Crystal, Space group, System, Functional, Remark, Result
calcium wolframate, I41/a, "W 4f core level, reference: tungsten, in space group 229", r2SCAN, -, binding energy from the valence band top 32.61 eV; binding energy shift 1.21 eV; initial state part of the shift -0.78 eV; screening part of the shift 1.99 eV
Cd3BeTe4, I-42m, electrons, r²SCAN+SOC, -, highest power factor over relaxation time (300 K) 1.4 ×10¹⁰ W/(m K² s); highest power factor over relaxation time (600 K) 8.0 ×10¹⁰ W/(m K² s); highest power factor over relaxation time (900 K) 23 ×10¹⁰ W/(m K² s)
ditantalum pentoxide, Cm, electrons, r²SCAN+SOC, -, Seebeck coefficient at 900 K (doping 1e+18 per cm³) -766 μV/K; Seebeck coefficient at 900 K (doping 1e+19 per cm³) -568 μV/K; Seebeck coefficient at 900 K (doping 1e+20 per cm³) -370 μV/K; Seebeck coefficient at 900 K (doping 1e+21 per cm³) -171 μV/K
PtBa6S5, C2/m, at 300 K, r²SCAN+rVV10, -, lattice thermal conductivity (a) 3.5 W/(m K); lattice thermal conductivity (b) 3.3 W/(m K); lattice thermal conductivity (c) 3.7 W/(m K)
Ba2BO3I, P-3m1, -, r2SCAN, -, "rms displacement along one axis (Ba, 0 K) 3.9 pm; rms displacement along one axis (Ba, 300 K) 10.3 pm"
Hf2RbBr9, P2/c, -, r²SCAN+rVV10 and r²SCAN, -, strongest infrared line 221 cm-1; strongest infrared line's intensity 272 km/mol; total infrared intensity 1142 km/mol; highest polar longitudinal frequency 251 cm-1
RhNbGe, F-43m, -, r2SCAN, -, highest phonon frequency 290 cm-1; highest longitudinal phonon frequency at gamma 290 cm-1; mean phonon frequency 192 cm-1; Debye temperature of the mean phonon frequency 369 K; widest phonon gap 0 cm-1; zero point energy 35.8 meV/atom
W2AgYO8, C2/m, -, r2SCAN, -, isochoric specific heat at 298 K 0.328 J/(g K)
Mn2SrF6, P-31m, -, r²SCAN+U and HSE06, -, electronic permittivity 2.10; ionic permittivity 5.32; refractive index 1.45; birefringence 0.029; reflectance below the gap 0.034; electronic polarisability 8.82 Å³ per formula unit
Mg6SiO8, Fm-3m, -, r2SCAN, -, calculated least direct gap 5.89 eV
CrLaSbO6, Cc, -, r²SCAN+U and HSE06, signs depend on the cell's orientation, piezoelectric stress coefficient (e11) -0.69 C/m²; piezoelectric stress coefficient (e12) -0.33 C/m²; piezoelectric stress coefficient (e13) -0.42 C/m²; piezoelectric stress coefficient (e15) -0.03 C/m²; piezoelectric stress coefficient (e24) 0.04 C/m²; piezoelectric stress coefficient (e26) -0.17 C/m²
CuLaSb2, P4/nmm, -, PBEsol+SOC, -, resistivity at 300 K (a) 19 μΩ cm; resistivity at 300 K (c) 160 μΩ cm
Al3FeZn2O8, R-3m, at 300 K, r²SCAN+U, -, median free path (heat carriers) 120 nm; median speed (heat carriers) 4.3 km/s; median lifetime (heat carriers) 26 ps
Ba3V2O18P4, P-1, -, r2SCAN, -, rms displacement along one axis at 0 K (Ba) 0.041 Å; rms displacement along one axis at 0 K (V) 0.040 Å; rms displacement along one axis at 0 K (P) 0.042 Å; rms displacement along one axis at 0 K (O) 0.062 Å
ZnGe(SO4)3, R3c, -, r2SCAN, signs depend on the cell's orientation, second-harmonic coefficient (d22) 0.83 pm/V; second-harmonic coefficient (d33) 0.78 pm/V; second-harmonic coefficient (d31) 0.04 pm/V
GaMg2CuS4, I-42m, holes, HSE06+SOC, -, Seebeck coefficient at 300 K (doping 1e+18 per cm³) 641 μV/K; Seebeck coefficient at 300 K (doping 1e+19 per cm³) 444 μV/K; Seebeck coefficient at 300 K (doping 1e+20 per cm³) 264 μV/K; Seebeck coefficient at 300 K (doping 1e+21 per cm³) 130 μV/K
Pt2Y2O7, Fd-3m, -, r2SCAN, -, mean phonon frequency (Y) 183 cm-1; mean phonon frequency (Pt) 203 cm-1; mean phonon frequency (O) 484 cm-1
Y3LaO6, C2, holes, r²SCAN+SOC, "The holes are so heavy that they may hop rather than move in bands, which the calculation assumes", Seebeck coefficient at 900 K (doping 1e+18 per cm³) 811 μV/K; Seebeck coefficient at 900 K (doping 1e+19 per cm³) 613 μV/K; Seebeck coefficient at 900 K (doping 1e+20 per cm³) 415 μV/K; Seebeck coefficient at 900 K (doping 1e+21 per cm³) 219 μV/K
GdTlSe2, R-3m, at 300 K, r²SCAN+rVV10, -, frequency below which heat is carried in 100 nm grains (50%) 57 cm-1; frequency below which heat is carried in 100 nm grains (90%) 146 cm-1
6H-cadmium diiodide, P-3m1, at 300 K, r²SCAN+rVV10, -, lattice thermal conductivity (a) 1.3 W/(m K); lattice thermal conductivity (b) 1.3 W/(m K); lattice thermal conductivity (c) 0.40 W/(m K)
Zn2GeS4, I-42m, electrons, HSE06+SOC, -, Seebeck coefficient at 300 K (doping 1e+18 per cm³) -348 μV/K; Seebeck coefficient at 300 K (doping 1e+19 per cm³) -170 μV/K; Seebeck coefficient at 300 K (doping 1e+20 per cm³) -100 μV/K; Seebeck coefficient at 300 K (doping 1e+21 per cm³) -57 μV/K
Al4CaSrO8, Imm2, -, r2SCAN, -, electronic permittivity 2.84; ionic permittivity 8.07; refractive index 1.69; birefringence 0.018; reflectance below the gap 0.065; electronic polarisability 16.2 Å³ per formula unit
Ag2Al2TeSe3, C2, holes, HSE06+SOC, -, Seebeck coefficient at 300 K (doping 1e+18 per cm³) 472 μV/K; Seebeck coefficient at 300 K (doping 1e+19 per cm³) 285 μV/K; Seebeck coefficient at 300 K (doping 1e+20 per cm³) 152 μV/K; Seebeck coefficient at 300 K (doping 1e+21 per cm³) 82 μV/K
magnesium indium selenide, R-3m, -, HSE06+SOC, -, undoped carriers of each sign (900 K) 2.9e+16 per cm³